At the GLLB-SC level, BaSrMgP2 (space group Cmc2_1, No. 36) shows a calculated direct gap E_g,dir of 2.590 eV. According to PBEsol, K2Na2PbO4 (space group C2/m, No. 12) has a calculated direct gap E_g,dir of 1.060 eV.